Simulation summary

According to HSE06, AgZnVO4 (silver zinc vanadium oxide) in I-4, tetragonal (remark: without LO-TO splitting) has a highest zone-center phonon of 890 cm-1.
At the PBEsol level, cubic Laves phase NbCr2 (uniaxial strain ∥ [110]: +1.2%) (remark: without LO-TO splitting) shows a highest zone-center phonon of 413 cm-1.
According to MACE-MPA-0 (machine-learned potential), CrB-type nickel monoboride (+1.5% shear deformation between [010] and [100]) (remark: without LO-TO splitting) has a highest zone-center phonon of 694 cm-1.
According to PBEsol, Ca2BiBr in R-3m (+1% uniaxial strain along [0001]) (remark: without LO-TO splitting) has a highest zone-center phonon of 196 cm-1.
According to PBEsol, NaAgAl2S4 in I-4 (-2% biaxial strain in the (001) plane) (remark: without LO-TO splitting) has a highest zone-center phonon of 438 cm-1.
According to r2SCAN, Ba4Zn2SbAsBi2 in Cm, monoclinic (constrained to the Sr4Zn2SbAsBi2 lattice) (remark: without LO-TO splitting) has a highest zone-center phonon of 218 cm-1.
According to r2SCAN, SnGeSeTe in R3m (remark: without LO-TO splitting) has a highest zone-center phonon of 178 cm-1.
At the r2SCAN level, In4AlN5 (indium aluminum nitride) in I-4m2, tetragonal (remark: without LO-TO splitting) shows a highest zone-center phonon of 661 cm-1.
According to GFN1-xTB (tight binding), ScAl4As5 in I-4 (remark: without LO-TO splitting) has a highest zone-center phonon of 395 cm-1.
At the PBEsol level, Li2AgF3 (lithium silver fluoride) in Immm, orthorhombic (remark: without LO-TO splitting) shows a highest zone-center phonon of 429 cm-1.
According to r2SCAN+D3(BJ), barium aluminum tantalate in Fm-3m, cubic (remark: without LO-TO splitting) has a highest zone-center phonon of 791 cm-1.
At the PBEsol level, CaZnPH in R-3m (remark: without LO-TO splitting) shows a highest zone-center phonon of 1296 cm-1.
According to r2SCAN, B4PAsSb2 in R3m, rhombohedral (uniaxial strain ∥ [11-20]: +0.5%) (remark: without LO-TO splitting) has a highest zone-center phonon of 758 cm-1.
At the PBEsol level, VRh2Ir intermetallic in P4/mmm, tetragonal (remark: without LO-TO splitting) shows a highest zone-center phonon of 234 cm-1.
According to r2SCAN, ScPb intermetallic in Cmcm, orthorhombic (remark: without LO-TO splitting) has a highest zone-center phonon of 202 cm-1.
At the HSE06+D3(BJ) level, ZrTe2S6 in C2/m (-1% biaxial strain in the (001) plane) (remark: without LO-TO splitting) shows a highest zone-center phonon of 330 cm-1.